Relaxed structures from a DFT study of Be on Ga's site next to Mn on Ga's site in GaN (P63mc)

They can include metastable forms, forms that only their symmetry keeps from distorting, and reference structures, such as a clean host or a free molecule. Many lattices were held, and may come from another functional. Learned potentials proposed many of the starting structures, and made any amorphous part.

A supercell with the defect (1 Be, 76 Ga, 1 Mn and 78 N atoms, charge +1, net moment 2 μB), relaxed in HSE06:
156
Lattice="11.1438 -2.7574 5.1846 -1.592 -8.2721 10.3692 6.3679 -5.5148 -10.3692" pbc="T T T"
N 7.955 -6.308 -8.375
Ga 6.337 -7.352 -7.761
N 6.369 -7.353 -5.821
N 9.568 -7.35 -5.822
N 12.772 -7.344 -5.817
N 4.774 -4.6 -5.813
Ga 6.362 -9.204 -5.178
Ga 7.967 -6.471 -5.188
Ga 4.769 -6.441 -5.169
Ga 11.176 -6.438 -5.177
N 6.361 -9.194 -3.226
N 9.55 -9.189 -3.229
N 12.739 -9.189 -3.231
N 15.923 -9.191 -3.235
N 4.775 -6.435 -3.224
N 7.963 -6.427 -3.248
N 11.159 -6.435 -3.23
N 3.184 -3.672 -3.222
N 6.378 -3.681 -3.249
Ga 4.77 -10.129 -2.578
Ga 7.956 -10.111 -2.594
Ga 11.144 -10.107 -2.592
Ga 14.322 -10.115 -2.594
Ga 6.365 -7.359 -2.59
Ga 9.56 -7.352 -2.594
Ga 12.754 -7.354 -2.594
Ga 15.914 -7.388 -2.573
Ga 4.774 -4.596 -2.591
Ga 7.962 -4.596 -2.588
N 6.254 -12.802 -0.654
N 4.779 -10.244 -0.618
N 7.955 -10.116 -0.629
N 11.141 -10.109 -0.637
N 14.329 -10.111 -0.639
N 3.195 -7.385 -0.632
N 6.36 -7.376 -0.638
N 9.548 -7.356 -0.641
N 12.739 -7.352 -0.639
N 4.769 -4.59 -0.637
N 7.955 -4.601 -0.641
N 11.139 -4.595 -0.643
N 3.154 -1.808 -0.618
Be 4.785 -11.952 -0.331
Ga 7.872 -11.956 -0.051
Ga 14.322 -11.952 0.002
Ga 11.122 -11.946 -0.005
Ga 3.222 -9.252 -0.016
Ga 6.33 -9.24 -0.019
Ga 9.545 -9.196 -0.006
Ga 12.735 -9.193 0.001
Ga 4.774 -6.44 -0.006
Ga 7.951 -6.446 -0.001
Ga 11.142 -6.435 -0.004
Ga 14.32 -6.428 0.01
Ga 3.173 -3.662 -0.005
Ga 6.365 -3.677 0.001
Ga 9.549 -3.676 0.003
Ga 1.556 -0.839 -0.05
N 6.366 -9.187 1.948
N 9.556 -14.707 1.955
N 7.847 -12.004 1.992
N 11.113 -11.951 1.954
N 14.323 -11.954 1.956
N 3.208 -9.221 1.952
N 9.537 -9.212 1.954
N 12.734 -9.197 1.956
N 1.601 -6.437 1.952
N 4.772 -6.427 1.951
N 7.961 -6.432 1.953
N 11.142 -6.44 1.954
N 6.367 -3.675 1.954
N 9.553 -3.671 1.958
N 3.171 -3.649 1.954
N 4.916 -12.027 2.091
Ga 9.56 -12.894 2.607
Ga 12.731 -12.871 2.589
Mn 6.337 -12.848 2.597
Ga 4.801 -10.083 2.61
Ga 7.94 -10.08 2.605
Ga 11.142 -10.112 2.595
Ga 14.326 -10.121 2.599
Ga 3.191 -7.362 2.587
Ga 9.549 -7.354 2.591
Ga 12.735 -7.358 2.594
Ga 6.367 -7.337 2.588
Ga 1.595 -4.598 2.594
Ga 4.775 -4.588 2.591
Ga 7.965 -4.59 2.594
Ga 11.142 -4.597 2.589
Ga 3.213 -1.83 2.608
Ga 6.386 -1.842 2.598
N 6.38 -12.872 4.438
N 9.558 -12.87 4.545
N 12.738 -12.87 4.541
N 1.594 -10.11 4.548
N 7.96 -10.105 4.545
N 11.147 -10.113 4.547
N 3.188 -7.353 4.543
N 12.739 -7.36 4.549
N 6.375 -7.343 4.544
N 9.557 -7.349 4.545
N 1.593 -4.593 4.547
N 4.783 -4.589 4.546
N 7.983 -4.572 4.548
N 14.448 -15.561 4.566
N 4.78 -10.102 4.555
N 11.151 -4.592 4.555
Ga 12.812 -14.706 5.17
Ga 4.75 -11.93 5.177
Ga 7.997 -11.931 5.177
Ga 11.164 -11.95 5.185
Ga 3.176 -9.183 5.193
Ga 6.372 -9.174 5.195
Ga 9.565 -9.182 5.184
Ga 12.75 -9.205 5.181
Ga 1.591 -6.436 5.181
Ga 4.778 -6.43 5.186
Ga 7.97 -6.415 5.18
Ga 11.152 -6.429 5.178
Ga 3.189 -3.685 5.188
Ga 6.383 -3.67 5.183
Ga 9.582 -3.619 5.167
N 12.778 -14.71 7.137
N 7.957 -11.954 7.116
N 11.154 -11.955 7.137
N 3.181 -9.191 7.148
N 6.369 -9.188 7.14
N 9.558 -9.188 7.135
N 1.587 -6.433 7.137
N 4.771 -6.433 7.143
N 7.961 -6.432 7.135
N 11.159 -6.413 7.137
Ga 9.558 -12.869 7.775
Ga 12.746 -12.873 7.78
Ga 1.583 -10.103 7.783
Ga 4.777 -10.108 7.775
Ga 7.961 -10.108 7.77
Ga 11.15 -10.113 7.773
Ga -0.02 -7.343 7.762
Ga 3.174 -7.348 7.781
Ga 6.366 -7.348 7.78
Ga 9.552 -7.347 7.772
N 4.767 -10.109 9.729
N 7.953 -10.115 9.717
N 11.145 -10.111 9.723
N 6.353 -7.351 9.735
N 3.141 -7.343 9.749
N 9.548 -7.349 9.721
Ga 11.14 -11.947 10.366
Ga 3.176 -9.187 10.365
Ga 6.367 -9.193 10.368
Ga 9.547 -9.192 10.351
N 11.139 -11.947 12.321
N 6.373 -9.194 12.323
N 9.547 -9.188 12.288
Ga 7.977 -10.101 12.976
